| crystal | symmetry | case | method | result |
|---|---|---|---|---|
| tetragonal BaAc2PtO5 | P4/mbm | element: Ba | PBEsol, harmonic | PBEsol rms displacement of Ba along one axis at 298 K 0.137 angstrom |
| tetragonal BaRu2Sb2 | I4/mmm | wavelength: 633, thickness: 10 | PBEsol, from the optical spectrum | intraband plasma frequency 2.97 eV |